Calculated properties

compound & space group & case & functional & remark & result \\
\hline
excess carbon atom in a-Ti42C17N41 & - & average over simulation cells & r²SCAN & not checked against measurements; the glass itself settled at a site, which makes this unsure; a most stable site has a host atom moved to another place, and a lower one may have been missed; an unconverged hop may be higher; the glass itself settled at a saddle, which makes this unsure; one hop may have a higher saddle; exchange with the host's own atoms wasn't searched, and may be easier; a learned potential made the glass & zero-point correction to the activation energy of diffusion -0.04 eV \\
the gas-phase protolysis InCl3 + HBr → InBrCl2 + HCl & - & - & CCSD(T)//ωB97X-D3(BJ) & the same calculation in ωB97M-V missed its lab check on activation energies; the saddle lies below the separated products; its basis overbinds saddles with such heavy atoms, so the barrier is probably too low & enthalpy barrier at 298 K with respect to the free reactants on the singlet potential energy surface -20.4 kJ mol⁻¹ \\
4H-silicon carbide & P63mc & N-C pair (N_{C}–C_{Si}), 4H polytype, charge -1, Cs symmetry, atom: the defect's N, with 3 Si as neighbours & RPBE at r2SCAN's lattice & - & Einstein frequency along the stiffest axis (all other atoms fixed) 751 cm^-1 \\
(010) β-Ga2O3 hydroxylated to 5.8 bridging and 5.8 terminal OH/nm² & - & surface Ga atom (bonded to 5 O, and to O of the adsorbate; 1.8 Å below the adsorbate-free surface's top heavy atom) beside reacted acetylacetone (enol) (split into C5H7O2 (on Ga) and H (on O)), at a coverage of 0.73/nm² & HSE06 ΔSCF on r2SCAN+rVV10 geometries & its lab check passed, but had no case like this; its calibration, in a metal, may not carry over; other products may be lower & E_B(Ga 2p3/2) (adsorbate-free surface E_vac = 0, calibrated to one experimental line) 1122.53 eV \\
non-crystalline In-Zn oxide of metal composition In:Zn = 5:1 & - & In atom (bonded to 5 O; 3.51 Å from the defect) at interstitial H (charge -1; as H on metal; nearest metals In at 1.9 Å, In at 2.0 Å, Zn at 2.7 Å, In at 2.9 Å and In at 3.5 Å) & r²SCAN & not checked against measurements; a learned potential made the glass; usually not the lowest form at this charge; includes a lasting rearrangement of the glass; without the cell's charged background, about 0.2 eV higher per unit of positive charge; with the core hole its sign may differ & initial-state ΔBE(In 1s) vs. the In mean in the defect-free film -0.03 eV; defect-induced initial-state shift in the In 1s binding energy of the same atom -0.10 eV \\
niobium disilicide & P6222 & suspended 1.01 nm diameter [0001]-oriented nanowire, 36-atom Nb12Si24 repeat unit & PBEsol on rescaled r2SCAN geometries & partly reconstructed from the ideal cut; functionals differ widely on its moments; its moments gain little, and may vanish with more k-points & density of states at the Fermi level 0.695 states/(eV atom) \\
the second intermediate in the aqueous cleavage of the Si-N bond of Si(NHSiH3)(OH)2-NHSiH3 (a cluster model of silicon nitride) by water (helped by NH3) & - & 3 further explicit waters, etchant at 1 mol/L, associative path; at this point: adduct & ωB97M-V/SMD//B3LYP-D4 & - & Wiberg bond order between the central Si and the leaving N 0.31; IAO partial charge of the central Si 1.80 e; IAO atomic charge on the departing N atom -0.94 e \\
freestanding (001)-oriented monoclinic HfO2 (P21/c) thin film with a thickness of 6 cation layers & - & 2×1, bare, 1 Y for Hf and 1 interstitial H per cell (53 Å²), dopants in the topmost cation layer & one-shot HSE06 on r2SCAN+rVV10 orbitals and geometries & not checked against measurements & energy of solution with bixbyite Y2O3 and H2O as reactants and monoclinic HfO2 as product -1.576 eV per Y \\
silicon & - & In-Al pair (In_{Si}–Al_{Si}), total magnetic moment 0 μB for q = 0 and 1 μB for q = -1 & DD-r2SCAN & - & acceptor ionization energy (−/0) 0.56 eV; acceptor level (−/0) below E_c 0.59 eV \\
baddeleyite-type hafnium oxide & - & N-Sn pair (N_{i}–Sn_{Hf}), charge +2, spin 1/2, about C1 symmetry, nucleus: O with 1 N at 1.34 Å and 2 Hf at 2.19 to 2.26 Å, 1.34 Å from the atom with the most spin & HSE06 & - & isotropic hyperfine interaction with the oxygen-17 nucleus -18.2 MHz; A_dip(¹⁷O) (A∥ = A_iso + 2A_dip) -28.5 MHz; ¹⁷O C_Q -11.4 MHz; η 0.22; ∫(ρ↑ − ρ↓) dV over the atom's Voronoi cell 0.148 electrons; local s-channel spin population (PAW-sphere projection) 0.003 electrons \\
c-boron nitride & - & C-C pair (C_{N}–C_{B}), 0 charge state, C_3v configuration & PBEsol at r2SCAN's lattice & - & C-C bond distance at the defect site 1.494 angstrom \\
bare iridium (111) substrate & - & band of the antisymmetric N-C stretch of CH3 bonded to N (mixed with the rock of CH3 bonded to N; the lower in wavenumber of 2 such; one mode per cell) at the reacting site before the step NMe2* + H* → HNMe2 (earlier: HNMe2 dissociates at a bond to H), 1.0 nm² supercell & r2SCAN+rVV10 & not checked against measurements & infrared intensity per cell for polarization perpendicular to the surface 0.0 km/mol \\
single N atom on free-standing h-BN (monolayer), divacancy & - & at the top of the permeation barrier & rev-vdW-DF2 on r2SCAN+rVV10 geometries & bonds of the sheet break open; the top is no saddle, but the path's highest minimum; changing places with one of the sheet's atoms may be far easier & total magnetic moment 1 μ_B; largest counter-aligned local moment, magnitude within its PAW sphere 0.38 μ_B; max. local moment magnitude (PAW sphere) 0.52 μ_B \\
alpha-Al2O3 & R-3c & Mg on Al's site next to a vacancy of O, net spin 0 μB at charge +1 and 1 μB at charge 0 & DD-r2SCAN & such barriers missed their lab check, and real ones can be far lower & Marcus electron-capture barrier, q = +1 1.88 eV; classical hole capture barrier at charge 0 from the configuration coordinate diagram 1.85 eV; Marcus barrier height for hole trapping at the defect with charge 0 1.68 eV \\
the reaction Al(CH3)* → Al* + CH3* on Al-terminated NiAl(100) & - & - & optB88-vdW//rev-vdW-DF2 & the same calculation in rev-vdW-DF2 missed its lab check; only an estimate, as no saddle converged & activation barrier relative to the adsorbed reactant 0.81 eV \\
IrO2 & P42/mnm & Sn on Ir's site, rich limits set by the pure elements or spontaneous vacancies, ignoring other compounds & PBEsol on r2SCAN geometries & not checked against measurements & heat of solution of bulk tin at the Ir-rich limit -1.90 eV; heat of solution of bulk tin at the O-rich limit -4.55 eV \\
amorphous In-Ga oxide (In:Ga = 2:1) & - & O atom (neighbours Ga at 1.80 Å (which has 4 O), Ga at 1.92 Å (5 O), In at 2.16 Å (6 O)), defect-free, quenched sample 5, 1 eV broadening, energy scale calibrated to ZnO's measured peak & r2SCAN with a full core hole & not checked against measurements; a learned potential made the glass & O K-edge absorption cross section at the 1st of 3 peaks 0.97 Mb; oxygen K-edge photoabsorption cross section at peak 2 of 3 0.80 Mb; O K-edge XAS peak height (absolute cross section, 3rd of 3 peaks) 0.37 Mb \\
initially bare MgO(100), with O replaced by 2 Cl at 0.7 per nm² & - & recoil ejection of Cl from the surface, outermost Cl atom with 2 Cl-Mg bonds to the surface, recoil along the outward surface normal, 1.41 nm² cell, 0 K & HSE06 on r2SCAN geometries & not checked against measurements & energy cost of removing a neutral chlorine atom with all atomic positions fixed 5.30 eV \\
diffusion of the pair of substitutional Cu and a vacancy on Si sites along the (011) twin boundary in MnP-type NiSi & - & - & PBEsol & not checked against measurements & ΔE_m ([01-1]) 1.39 eV \\
amorphous multicomponent oxide with In, Ga and Zn cations in a mole ratio of 3:1:1 & - & O atom (bonded to 4 In; 3.19 Å from the defect) at interstitial H (charge -1; as H on metal; nearest metals In at 1.9 Å, In at 1.9 Å, Ga at 3.2 Å, Ga at 3.3 Å and Ga at 3.3 Å) & r²SCAN & not checked against measurements; a learned potential made the glass; usually not the lowest form at this charge; without the cell's charged background, about 0.2 eV higher per unit of positive charge; with the core hole its sign may differ & initial-state ΔBE(O 1s) vs. the O mean in the defect-free film 0.35 eV; defect-induced initial-state shift in the O 1s binding energy of the same atom -0.06 eV \\
gaseous TiCl & - & name: titanium monochloride & binary-encounter-Bethe (BEB) theory on G0W0 levels//ωB97X-D3(BJ) & not checked against measurements & rate coefficient for ionization by electron impact (Maxwell–Boltzmann distribution, k_BT_e = 2 eV) 8.8e-16 m³/s; rate coefficient for ionization by electron impact (Maxwell–Boltzmann distribution, k_BT_e = 3 eV) 4.7e-15 m³/s; rate coefficient for ionization by electron impact (Maxwell–Boltzmann distribution, k_BT_e = 5 eV) 2.1e-14 m³/s; rate coefficient for ionization by electron impact (Maxwell–Boltzmann distribution, k_BT_e = 10 eV) 8.2e-14 m³/s \\
N-doped 2H-MoS2 (P63/mmc) with 2.08% of S sites substituted (7.7×10²⁰ cm⁻³) & - & layered bulk, neutral dopants in a periodic supercell, undoped r2SCAN+rVV10 lattice parameters, without SOC & TASK on r2SCAN+rVV10 geometries & not checked against measurements & E(lowest split CBM level, doped) − E_CBM(undoped) 0.045 eV; unfolding weight of the lowest-energy CBM sublevel 79 %; dopant-induced shift of the second-lowest CBM sublevel 0.181 eV; spectral weight (split conduction band edge, 2nd-lowest level) 10 % \\
Cl diffusion along the coincidence interface of Mo(110) with Ti(0001) & - & domain matching at 15:14 surface unit cells, 0.4° twist, Ti carrying strains of 1.4% and -0.6% & r²SCAN & this method missed its lab check; an idealized interface; metastable, as the host can rebuild around the defect; the defect probably lies lower away from the interface; not relaxed in its magnetic state; the interface's composition is only metastable; a lower structure of the clean boundary exists & energy barrier for Cl interstitial or interstitialcy migration along [1-12] 1.52 eV \\
amorphous multicomponent oxide with In, Ga and Zn cations in a mole ratio of 3:1:2 & - & In atom (with a share of the trapped electrons; neighbours O at 2.06, 2.15 and 2.16 Å; nearest metal In at 2.87 Å; 1.28 Å from the defect) at an O vacancy with one H 4.0 Å away (charge -1; as H on metal; the missing O was bonded to 2 In and 2 Zn; the metals nearest to the vacant site are In at 1.3 Å, In at 1.7 Å, In at 2.8 Å, Zn at 3.8 Å and Ga at 3.8 Å) & HSE06 ΔSCF on r2SCAN geometries & not checked against measurements; a learned potential made the glass; metals trap two of the electrons, and in HSE06 such forms are almost never as stable as charge +1; without the cell's charged background, about 0.2 eV higher per unit of positive charge & In 3d core-level binding energy shift relative to the In average in the defect-free film -0.53 eV \\
tungsten disulfide & P63/mmc & 2H, uniaxial tensile stress along [10-10] & r2SCAN+rVV10 & - & true stress in tension at 1% strain 2.35 GPa; true stress in tension at 2.5% strain 5.62 GPa; true stress in tension at 5% strain 10.5 GPa; true stress in tension at 7.5% strain 14.7 GPa; true stress in tension at 10% strain 18.2 GPa; true stress in tension at 12.5% strain 21.2 GPa \\
first transition state in the aqueous acid hydrolysis of the In-P bond of In(OH)2(H2O)-PH2 (a cluster model of InP) with H3O⁺ & - & 6 further explicit waters, etchant at 1 mol/L, hydrolysis; at this point: H transfer & ωB97M-V/SMD//B3LYP-D4 & - & Wiberg bond order between the central In and the leaving P 0.73; IAO partial charge of the central In 1.42 e; IAO atomic charge on the departing P atom -0.03 e \\
the gas-phase addition MoO2Br2 + H2S → MoO(OH)(SH)Br2 & - & - & transition-state theory with Eckart tunneling on CCSD(T)//ωB97X-D3(BJ) & not checked against measurements; may be far slower at low pressure; its basis overbinds saddles with such heavy atoms, so the barrier is probably too low & base-10 logarithm of the limiting high-pressure rate constant k_∞ in cm³ molecule⁻¹ s⁻¹ at 100 °C -26.6; base-10 logarithm of the limiting high-pressure rate constant k_∞ in cm³ molecule⁻¹ s⁻¹ at 200 °C -24.0; base-10 logarithm of the limiting high-pressure rate constant k_∞ in cm³ molecule⁻¹ s⁻¹ at 300 °C -22.2; base-10 logarithm of the limiting high-pressure rate constant k_∞ in cm³ molecule⁻¹ s⁻¹ at 400 °C -20.9 \\
Ge & Fd-3m & S on Ge's site at the 30° Shockley partial, Burgers vector 1/6⟨112⟩, line along ⟨110⟩, glide plane (111), core structure: glide set, with its core atoms paired along the line, one defect per 16.1 Å of line & HSE06 on r2SCAN geometries & the same calculation in r2SCAN missed its lab check in Si; an electronic state is unsure & defect–dislocation interaction energy at E_F = E_g/2 above the VBM, attraction counted as positive, charge 0 at the core and +1 in bulk 1.23 eV; segregation energy to the dislocation for charge state 0, sign chosen so that positive means attraction 1.28 eV \\
reaction Ru(EtCp)* → Ru(cyclo[C(CH2CH2)CHCHCHCH])* + H* on Al/Ru-terminated RuAl(110) & - & - & harmonic transition-state theory on r2SCAN+rVV10//rev-vdW-DF2 & the same calculation in rev-vdW-DF2 missed its lab check on barriers; the slab's lower magnetic state isn't used & lg(k_fwd/s⁻¹) at 200 °C 6.9; lg(k_fwd/s⁻¹) at 300 °C 7.8; lg(k_fwd/s⁻¹) at 400 °C 8.5; log10(k_rev/s⁻¹) at 300 °C, per site at unit coverages 6.0 \\
aluminum nitride & - & Ga-C pair (Ga_{Al}–C_{N}), charge 0, spin 1/2, about C1 symmetry, nucleus: N with 4 Al at 1.89 to 1.92 Å, 3.01 Å from the atom with the most spin & r2SCAN on HSE06 geometries & in a test radical the isotropic part was over 25% off the all-electron value & isotropic ¹⁴N hfcc 8.21 MHz; ¹⁴N dipolar HFCC A_dip (A∥ = A_iso + 2A_dip) 3.41 MHz \\
rutile tin dioxide & - & N-N pair (N_{O}–N_{O}), charge -1, Cs but nearly C2h symmetry, atom: the defect's N with the longer distance to its nearest Sn, with 3 Sn as neighbours & r²SCAN & - & on-site force constant along the stiffest axis (all other atoms fixed) 28.5 eV/Å²; on-site force constant along the intermediate principal axis (all other atoms fixed) 17.8 eV/Å²; on-site force constant along the softest direction (all other atoms fixed) 4.53 eV/Å² \\
α-cristobalite SiO2(101) surface with 4.9 single silanol groups/nm² & - & reaction O-SiH2(NEt2)* + N2H4 → O-SiH2(NHNH2)* + HNEt2 (co-reactant's ligand exchange; following O-H* + SiH2(NEt2)2 → O-SiH2(NEt2)* + HNEt2; the grafted Si is bonded to one O of the surface), 1.63 nm² surface cell & rev-vdW-DF2//r2SCAN+rVV10 & not checked against measurements; the by-product is still bonded & energy change on going from infinitely separated reactants to surface-bound products, before any desorb -0.13 eV; gaseous product desorption energy 0.26 eV \\